Calculated properties

MACE-MPA-0 (machine-learned potential) predicts that orthorhombic LaRuIrAsP (#20) (remark: doubtful: it relaxed to a cell whose proportions differ from the given one's by over 8%) has a bulk modulus of 94 GPa.